First-principles data

We ran r2SCAN+U on the (110) surface of Ca6MoO8 in I4/mmm (ending in O over Ca4O2, from the bulk band edges) and found that its electron affinity is 1.45 eV.

We ran r2SCAN+rVV10 with HSE06 band edges on interstitial H in Ac₂Cs₂Se₆Zr in C2/m (at the defect's most favorable μ limit) and found that its formation energy with Fermi level in mid gap is 1.41 eV.

When a (11-20)-oriented surface of AgAsCa in P-62m (top layer Ag, then 2 Ag) is calculated with r²SCAN, the work function is 4.11 eV.

When interstitial H in quartz (silica) in P3₂21 is calculated with PBE0, the transition level above valence band (+1/-1) is 5.52 eV.